Crystal & Symmetry & System & Functional & Calculated E_gap [eV] & observed \\
\hline
cubic V3In & Pm-3n, cubic & - & DFT-HSE06 & 0.00 & band gap = 0 eV (A15, a metal, no gap) \\
tetragonal HfSn2 & I4/mmm, tetragonal & on the lattice of NbSn2 & HISS & 0.00 & - \\